Simulation summary

r²SCAN-D4//ωB97X-D3(BJ) gives an intermediate minimum on the potential energy surface for the gas-phase ligand exchange MoBr₄ + AlI₃ → MoBr₃I + AlBrI₂ (2S + 1 = 3, old and new bonds coexisting) (remark: not checked against measurements) a ΔH(298 K) relative to separated reactants of -60.7 kJ/mol. r2SCAN gives one added water molecule (whole or as two hydroxyls) in amorphous In-Ga-Zn oxide (In:Ga:Zn = 1:4:1) (charge 0, as two hydroxyls, with O bonded to Zn at 2.01 Å, Zn at 2.08 Å, In at 2.17 Å, and O bonded to Ga at 1.98 Å, Ga at 1.98 Å) (remark: a learned potential made the glass) a highest defect-mode frequency in the harmonic, fixed-host approximation of 3563 1/cm and an average net Bader charge on that O of -1.27 e. r2SCAN gives a complex of magnesium replacing hafnium and silicon replacing hafnium in HfZrO₄ (HZO) (Pc) (orthorhombic (polar), alternately stacked (001) planes of Hf and Zr, defect charge -2, C1 point symmetry) a ⟨d(Si–O)⟩ over 3 O neighbors of the defect Si of 1.632 Å and a total spin moment m_spin of 0 μB. PBEsol ΔSCF on r²SCAN+rVV10 geometries gives a C atom (bonded to H, 2 C and Co; one of 5 alike) of intact adsorbed CoCp(CO)2 on fluorinated (1̄11) surface of monoclinic HfO₂ with 18.3 F atoms per nm² (surface concentration Γ = 0.76 nm⁻²) (remark: not checked against measurements; the surface is metastable, as it has a lower form; a bond of the surface opens) a core-level C 1s binding-energy shift (relative to C bonded to H, 2 C and Co in gaseous CoCp(CO)2) of 0.00 eV. HSE06 predicts that manganese replacing bismuth in BiSbTe₃ (P2/m) (ordered phase of the alloy) (remark: a further charge may be stable; this method missed its lab check) has a highest stable charge state of 0.00 e and a lowest stable charge state of -1 e. PBEsol ΔSCF on HSE06 geometries predicts that an O atom (bonded to 3 Ga at 1.89 to 1.93 Å; 2.5 Å from the defect's centre; 6.1 Å into the β-Ga2O3 from the other interface) at an O vacancy (charge +2; 6.0 Å into the β-Ga2O3 from the interface) in a stack of amorphous Al₂O₃ film on a β-Ga₂O₃(2̄01) substrate (remark: atoms' shifts narrowly missed their lab check; one small model of the interface; the glass has partly ordered) has a total O 1s core-level shift referenced to the mean line of defect-free β-Ga₂O₃ of 0.77 eV, an initial-state part of the O 1s shift (relative to the mean line inside the β-Ga2O3 without the defect) of 0.73 eV and a final-state (screening) part of the O 1s shift (relative to the mean line inside the β-Ga2O3 without the defect) of 0.04 eV. HSE06 on r²SCAN geometries predicts that a Ga atom (with a share of the trapped electrons; neighbours O at 1.88, 1.99, 2.09 and 2.12 Å; nearest metal Ga at 2.52 Å; 2.5 Å from the defect) at interstitial H (charge -1; as a hydroxyl; nearest metals Ga at 2.4 Å, Ga at 2.5 Å, Ga at 2.6 Å, Ga at 2.8 Å and Zn at 3.0 Å) in amorphous Ga-Zn-O with Ga:Zn = 2:1 (remark: such values missed their lab check; a learned potential made the glass; metals trap two of the electrons; includes a lasting rearrangement of the glass) has a NQCC C_Q for Ga-71 of -23.8 MHz and a quadrupolar asymmetry of 0.38. PBEsol on HSE06 geometries predicts that interstitial H (charge -1; 3.2 Å into the amorphous Al2O3 from the interface at the N face (000-1) of GaN; nearest its centre are H at 0.0 Å, Al at 1.7 Å and Al at 1.8 Å) in a stack of Al₂O₃-on-GaN heterostructure with (0001) substrate orientation (remark: atoms' shifts narrowly missed their lab check; one small model of the interface; the glass has partly ordered; includes a wider rearrangement of the stack) has a change in O 1s binding energy on introducing the defect (initial-state model, single-atom value, 3rd highest among 4 kinds of site 2.6 Å from the defect centre) of -0.51 eV, an initial-state contribution to the defect-induced O 1s binding-energy shift ΔE_B of an individual atom 2.6 Å from the defect center (algebraically 2nd highest of 4 distinct shifts at that distance) of -0.38 eV, an initial-state ΔBE(O 1s) due to the defect (single atom, highest ΔBE of 4 site types 2.6 Å from defect center) of -0.32 eV, a change in initial-state O 1s binding energy caused by the defect at one atom 2.9 Å from its centre of -0.36 eV, a change in initial-state O 1s binding energy caused by the defect at one atom 3.0 Å from its centre of 0.02 eV and a defect-induced ΔE_B(Al 2p) (initial state, one atom 3.1 Å from the defect center, lower of 2 distinct values there) of -0.41 eV. HSE06 on r²SCAN geometries gives an O atom (bonded to 1 Ga and 2 Zn at 1.86 to 1.96 Å) in amorphous Ga-Zn oxide (Ga:Zn = 1:1) (defect-free, quenched sample 8) (remark: such values missed their lab check; a learned potential made the glass) a C_Q(¹⁷O) of 5.33 MHz. HSE06 gives a complex of manganese replacing gallium and a gallium vacancy in wurtzite gallium(III) nitride (P6₃mc) (charge +1, spin 2, about C1 symmetry, nucleus: N with 3 Ga at 1.93 Å, 5.13 Å from the atom with the most spin) (remark: a state with opposed spins is lower; the ground state is unsure) a ¹⁴N isotropic hyperfine coupling constant of 9.13 MHz, an axial part b of the ¹⁴N hyperfine interaction (A∥ = a_iso + 2b) of 9.43 MHz, a C_Q(¹⁴N) of 4.09 MHz, a η_EFG of 0.02, a spin density integrated over the atom's Voronoi cell of 0.827 electrons and a s-projected spin magnetization within the atom's PAW sphere of 0.023 electrons. r²SCAN+rVV10 predicts that the band of the bend of OH bonded to Ga and In (mixed with the Si-O stretch of O bonded to Ga and Si; the higher in wavenumber of 2 such; one mode per cell) at the reacting site after the step O-SiH2(NHtBu)* + H2O → O-SiH2(OH)* + tBuNH2 (earlier: SiH2(NHtBu)2 binds at O-H and loses NHtBu as tBuNH2) on amorphous InGaZnO₄ with 6.9 OH/nm² (in-plane cell area of 1.2 nm²) (remark: not checked against measurements; one small patch, and a learned potential made the glass; the product may have lower forms) has an IR intensity per cell with the field normal to the surface of 23 km/mol. r²SCAN+rVV10 gives a 6-atom niobium nucleus on the surface of monolayer WS₂ (without surface reaction) (remark: this method missed its lab check) a heaped or upright minus flat-lying energy difference of -2.77 eV.